With DFT-PBEsol, we obtain for the (110) facet of ordered Mg₀.₆Zn₀.₄O in I4/mmm, no. 139 (6.4 Å film) a surface energy of 0.9 J/m2.

With PW91, we obtain for a neutral Cd vacancy (site 1 of 3) in MgCd in P3m1 (24-atom cell, Mg-rich) (remark: doubtful: it includes the strain energy of another functional's geometry) a formation energy of 0.6 eV.

With revPBE, we obtain for a neutral tellurium antisite on the gallium site in NaCl-type gallium telluride (32-atom cell, Ga-rich) (remark: doubtful: it includes the strain energy of another functional's geometry) a formation energy of 1.6 eV.

Calculations on a neutral Si-on-Co antisite in fluorite-type CoSi2 in Fm-3m (24-atom cell, Si-rich) with DFT-PBE yield a formation energy of 0.9 eV.

With DFT-PBEsol, we obtain for the (11-20) surface of Si2CGe in R3m (6.8 Å film) a surface energy of 0.7 J/m2.

With RPBE, we obtain for an iron atom occupying a palladium lattice site in PdCd₃ in Pm-3m, no. 221 (1 in 8) (remark: doubtful: it includes the strain energy of another functional's geometry) a substitution energy of 2.1 eV.

With PBE+D3(BJ), we obtain for a chlorine atom occupying a tellurium lattice site (site 2 of 2) in ordered W₀.₇₅Mo₀.₂₅Se₁.₅Te₀.₅ in P3m1, no. 156 (1 in 8) a substitution energy of 0.0 eV.

With DFT-PBEsol, we obtain for the (11-20) facet of zinc germanium nitride (ZnGeN₂) in P3m1, no. 156 (4.8 Å film) a mean distance to the nearest neighbour of 1.832 Å, a distance between the film's outermost nuclei of 3.419 Å and a shortest distance between two atoms of 1.742 Å.

Calculations on a (101) slab of BaZn₂As₂ (about 12 Å thick (on the ordered crystal's own axes)) with DFT-r2SCAN yield an ionization potential of 4.6 eV.

Calculations on WZ indium arsenide with DFT-PBEsol yield a formation energy of -0.2 eV/atom. As measured, InAs (F-43m) has a formation enthalpy of -58.6 kJ/mol, or -0.304 eV/atom (298 K).

With PBE+D3(BJ), we obtain for a sheet of TaMoSe4 in C2/m (3 layers) a work function of 5.4 eV.

Calculations on neutral lithium at an interstitial site in ordered In₀.₅Ga₀.₅AlO₃ in R3, no. 146 (40-atom cell, from the pure elements) with PET-OMat-S (machine-learned potential) yield a formation energy of 0.2 eV.

With DFT-PBE, we obtain for the (001) facet of SrTe₂ in Pa-3, no. 205 (4.0 Å film) a surface energy of 0.3 J/m2.

With DFT-PBE, we obtain for neutral oxygen at an interstitial site in B2 cobalt aluminide (32-atom cell) a density of states within about 0.4 eV of the Fermi level of 0.440 states/eV per atom.

Calculations on ordered Al₀.₂₅In₀.₅Ga₀.₂₅P₀.₇₅As₀.₂₅ in Cm, no. 8 with PBE+rVV10L (remark: doubtful: it includes the strain energy of another functional's geometry) yield a formation energy of -0.3 eV/atom.

With PET-OMat-S (machine-learned potential), we obtain for ordered Sn₀.₁₂₅Si₀.₃₇₅Ge₀.₅ in P-43m, no. 215 a volume of 24 Å³/atom.